Task: estimate the the study of a defect (r2SCAN, against HSE06's band edges) result for interstitial H in pyrochlore Sc₂Ge₂O₇.
Answer: defect formation energy at mid-gap under the most favorable growth conditions 1.41 eV

Task: estimate the the study of a defect (r2SCAN+rVV10, against HSE06's band edges) result for interstitial K in MgHg2CdSe4 (space group I-42m).
Answer: defect formation energy at mid-gap under the most favorable growth conditions 1.16 eV and midgap interstitial formation energy E_form relative to the elemental phase -0.99 eV

Q: What does the study of a defect (r2SCAN+rVV10, against HSE06's band edges) give for Bi on Se's site in Mg2TeSe (space group R3m)?
A: The defect formation energy at mid-gap under the most favorable growth conditions is 1.04 eV.

Task: estimate the the study of a defect (r2SCAN+rVV10, against HSE06's band edges) result for interstitial Ag in PdP₄F₁₂ (space group #217).
Answer: defect formation energy at mid-gap under the most favorable growth conditions 3.01 eV and midgap interstitial formation energy E_form relative to the elemental phase 3.01 eV

Q: What does the study of a defect (r2SCAN, against HSE06's band edges) give for interstitial O in BeGeN₂ (space group #33)?
A: The defect formation energy at mid-gap under the most favorable growth conditions is 6.70 eV and the midgap interstitial formation energy E_form relative to the elemental phase is 2.26 eV.

Task: estimate the the study of a defect (r2SCAN, against HSE06's band edges) result for interstitial Zn in CaSi₂O₅ (space group #2).
Answer: defect formation energy at mid-gap under the most favorable growth conditions 4.00 eV and midgap interstitial formation energy E_form relative to the elemental phase 4.00 eV

Q: What does the study of a defect (r2SCAN+rVV10, against HSE06's band edges) give for substitutional Al on the Zn site in CdZn₄Te₄Se (space group #44)?
A: The defect formation energy at mid-gap under the most favorable growth conditions is 0.25 eV.

Q: What does the study of a defect (r2SCAN, against HSE06's band edges) give for substitutional Bi on the Zr site in Pb₅Zr₄TiO₁₅ (space group #8)?
A: The defect formation energy at mid-gap under the most favorable growth conditions is 0.97 eV.